Calculated properties

PET-OMat-S (machine-learned potential) predicts that Fe1 Sn8 Zn1 [C222, orthorhombic] has a compression modulus of 50 GPa.